PBEsol run on WZrHf₂Si₄ [Pmmm], 12 GPa finished: density of states N(E) averaged over approximately EF ± 0.2 eV = 0.528 states/eV per atom